First-principles data

1. cyclo[CH2CH2CH2CH2CH](ads) on Mo(111): rev-vdW-DF2 smallest bond length between C of the adsorbate and Mo of the surface 2.26 Å, smallest bond length between H of the adsorbate and Mo of the surface 2.03 Å, d_max(C-C) within the adsorbate 1.54 Å, r(C–H) within the adsorbate 1.17 Å
2. gas-phase dissociative ionization e⁻ + Se(SiMe3)F → SeF⁺ + SiMe3 + 2 e⁻: B2GP-PLYP-D3(BJ)//ωB97X-D3(BJ) (remark: not checked against measurements) thermochemical threshold at 0 K 13.08 eV
3. single Rh adatom at a B-type step on Rh(111) with Ru in every other edge site: r²SCAN+rVV10 (remark: this method missed its lab check on barriers; the program warned about an electronic state; the slab's magnetism may be an artefact; the added element's arrangement is assumed) energy barrier for hops parallel to the step, at its lower edge 0.703 eV, step-edge crossing barrier for a downward hop, referenced to the adatom at the upper edge 0.284 eV, ΔEES for the hopping mechanism, ETS(descent) − ETS(terrace) 0.050 eV
4. AlCl3 adsorbed on Br-terminated Si(100)-(2×1) with one Br per dimer atom, non-dissociative adsorption, θ = 0.85 nm⁻²: r²SCAN+rVV10 Bader charge on the adsorbate (net, positive for electron loss) -0.01 e, ΔE_vac on adsorption 0.75 eV
5. gallium zinc oxide (amorphous, 5 Ga per 1 Zn), Zn atom (bonded to 5 O at 1.90 to 2.29 Å), quenched sample no. 2, free of defects: r2SCAN (remark: such values missed their lab check; a learned potential made the glass) ⁶⁷Zn C_Q -23.9 MHz, EFG asymmetry parameter η 0.45
6. amorphous In-Ga-Zn-O (In:Ga:Zn = 2:1:1), O atom (bonded to 3 In at 2.04 to 2.10 Å), quenched sample no. 4, free of defects: r2SCAN (remark: such values missed their lab check; a learned potential made the glass) C_Q(¹⁷O) 4.25 MHz, EFG asymmetry parameter η 0.66
7. α-cristobalite SiO2(101) with 4.9 single silanols per nm², C atom (in a molecule with no bond to the surface; bonded to 3 F and C) of intact adsorbed CF3COOH, coverage 0.61 per nm²: PBEsol ΔSCF on r²SCAN+rVV10 geometries (remark: its lab check passed, but had no case like this) binding energy Eb of the carbon 1s level with respect to the vacuum level of the surface without adsorbates (calibrated to one measured line) 298.37 eV
8. pristine TiN(100), reaction Ru(EtCp)2 → C14H17Ru* + H* (by C-H scission, on the surface's metal atoms; Ru(EtCp)2 = bis(ethylcyclopentadienyl)ruthenium) at a full inhibitor layer of dichlorodimethylsilane (bound by SiMe2Cl2 → SiC2H6Cl* + Cl*; 1.7 per nm²), less one molecule per cell,, slab cell with a surface area of 1.78 nm²: optB88-vdW//r²SCAN+rVV10 (remark: not checked against measurements; from a constrained structure, not a true saddle; its electronic state is in doubt; other bonds change too) apparent barrier (transition state vs. separated reactants) -0.30 eV, reaction barrier from the adsorbed state 1.21 eV, TS energy on the inhibited surface relative to that on the uninhibited surface, each at its best site -0.51 eV
9. aqueous cleavage of the Si-H bond of SiH-H on an edge of a ten-atom cage cut from silicon and capped with H, as on a (100) face (a cluster model of silicon) by HF, 1 M etchant, 3 more waters treated explicitly, associative channel: PBE0-D3(BJ)/SMD//B3LYP-D4 (remark: this method missed its lab check; in ωB97M-V/SMD it lies below a neighboring minimum, so is no barrier from that side) relative Gibbs free energy of TS1 (Si-F bond forming and 2 H transfers, 25 °C, separated reactants set to zero) 71.6 kJ mol⁻¹
10. clean (010)-oriented α-MoO3 slab, ligand transfer O* + SiF4 → O-SiF3* + F*, which hands F to a top Mo atom (originally bonded to 6 O), A = 1.29 nm² per surface cell: RPBE//r²SCAN+rVV10 (remark: not checked against measurements; a lower path may exist; the slab may be too thin) energy barrier from the adsorbed state 1.65 eV, energy of the transition state relative to the isolated reactants 1.95 eV, energy barrier for the back reaction 0.43 eV, overall activation barrier (maximum energy increase from any state to a subsequent one) 1.95 eV
11. amorphous InGaZnO4 with a low mass density of 4.75 g cm⁻³, O atom (bonded to 3 In and 1 Ga at 1.95 to 2.62 Å), quenched sample no. 5, free of defects: LAK on r²SCAN geometries (remark: such values missed their lab check; a learned potential made the glass) C_Q(¹⁷O) -3.44 MHz
12. Y3Al5O12 garnet, P replacing Y: HSE06 nearest-neighbor P-O distance (charge state +2) 1.53 Å, Δr(P) from the lattice site, q = +2 1.09 Å, nearest-neighbor P-O distance (charge state 0) 1.67 Å, Δr(P) from the lattice site, q = 0 0.82 Å
13. Al(C2H5)2* → Al(C2H5)* + C2H5* on Al-terminated γ-TiAl(110): harmonic transition-state theory on r²SCAN+rVV10//rev-vdW-DF2 (remark: the same calculation in rev-vdW-DF2 missed its lab check on barriers; no saddle, as the path falls straight to the products; the slab's lower magnetic state isn't used; a reactant or product has no intact minimum) log10(k_rev/s⁻¹) at 300 °C, per site at unit coverages 11.5
14. (010)-oriented 180° domain boundary in polar orthorhombic Hf0.5Zr0.5O2, space group Pca2_1, with the tetragonal pattern reversed and the polar layers shifted by half a cell, cations ordered in planes that alternate along c, at -1% biaxial strain across the polar axis: r²SCAN+rVV10 mean bond length dav of Hf away from the domain wall 2.135 Å, mean bond length dav of Zr away from the domain wall 2.150 Å, mean Hf bond length at the domain wall 2.136 Å, mean Zr bond length at the domain wall 2.151 Å, avg. Hf bond length, DW migration TS 2.178 Å, avg. Zr bond length, DW migration TS 2.190 Å
15. amorphous In-Ga-Zn-O (In:Ga:Zn = 1:1:2), Zn atom (bonded to 4 O; 3.83 Å from the defect) at interstitial H (charge -1; as a hydroxyl; nearest metals Zn at 2.3 Å, In at 2.5 Å, In at 2.8 Å, Zn at 2.8 Å and Ga at 3.1 Å): LAK on r²SCAN geometries (remark: such values missed their lab check; a learned potential made the glass; it may ionize in a larger cell; metals trap two of the electrons, and in HSE06 such forms are almost never as stable as charge +1; includes a lasting rearrangement of the glass) ⁶⁷Zn C_Q 23.4 MHz
16. bulk diffusion of Ag in fcc Au: r2SCAN (remark: this method missed its lab check) activation energy of diffusion, Ea, with any defect formation energy included 0.98 eV
17. the Ti-terminated rock-salt TiN(111) / bcc W(110) junction, listed from the bottom up, matched at 9:10 surface cells, strained by up to 0.9%, close-packed rows parallel: PBEsol (remark: the same calculation in r2SCAN missed its lab check; an idealized interface) adhesion energy of tungsten on TiN 5.62 J/m2
18. Ru(10-11) with adsorbed NH2: rev-vdW-DF2 (remark: this method missed its lab check) ΔE_form (ref. NH3(g) and H2(g)) -1.01 eV
19. pair of neutral Cl and Cu atoms in vacuum, lowest state found, E(AB) − E(A) − E(B): scalar-relativistic r²SCAN (remark: not checked against measurements) pair interaction energy at an interatomic distance of 0.2 Å 9317.9 eV, pair interaction energy at an interatomic distance of 0.25 Å 5810.6 eV, pair interaction energy at an interatomic distance of 0.3 Å 3758.1 eV, pair interaction energy at an interatomic distance of 0.35 Å 2516.8 eV, pair interaction energy at an interatomic distance of 0.4 Å 1754.5 eV, pair interaction energy at an interatomic distance of 0.45 Å 1271.3 eV
20. clean W(110), bis(ethylbenzene)molybdenum adsorbed on a full inhibitor layer of butylphosphonic acid (bound by BuPO3H2 → PC4H10O3* + ½ H2; 5.4 per nm²), less one molecule per cell,, 1.48 nm² supercell, gas pressure 10 Pa: transition-state theory on r²SCAN+rVV10 (remark: not checked against measurements; the reference layer relaxed to a lower form; with estimated vibrations) log10 of the equilibrium fractional coverage by the intact molecule at 250 °C, ignoring reactions -9.5
21. near-surface diffusion of O away from the bulk in Al/Sc-terminated Al3Sc(111), weakest-bound of 4 O adatoms per supercell (4.6 atoms/nm²), from its preferred site 2.15 to 4.3 Å below the surface to its preferred subsurface site in the top 2.15 Å, others still adsorbed: rev-vdW-DF2 + harmonic transition-state theory (remark: not checked against measurements; a lower route may have been missed) common logarithm of the first-order rate constant (s⁻¹) at 200 °C 9.8, common logarithm of the first-order rate constant (s⁻¹) at 300 °C 10.4, common logarithm of the first-order rate constant (s⁻¹) at 400 °C 10.8
22. adatom on Cu(111), reaction Cu(hfac)* + PMe3(g) → Cu(hfac)(PMe3)* at the added Cu atom (originally bonded to 3 Cu), A = 1.37 nm² per surface cell: rev-vdW-DF2//r²SCAN+rVV10 (remark: not checked against measurements; a state may be metastable) ΔE_uptake of the ligand -1.54 eV
23. surface reaction CHCHCH(a) → C2H2(a) + CH(a) on Si-terminated MnP-structured RhSi(011) (axes b < a < c): optB88-vdW//rev-vdW-DF2 (remark: not checked against measurements) ΔEr (each adsorbed species calculated separately) 1.29 eV
24. gas-phase reaction HfCp(OiPr)3 → HfCp(OH)(OiPr)2 + propene: ωB97M-V//PBE0-D3(BJ) (remark: not checked against measurements) reaction enthalpy change, ΔH_rxn (298 K) 70.5 kJ mol⁻¹, Gibbs free energy of reaction at 298 K and 1 bar 11 kJ mol⁻¹, Gibbs free energy of reaction at 500 K and 1 bar -31 kJ mol⁻¹, Gibbs free energy of reaction at 700 K and 1 bar -75 kJ mol⁻¹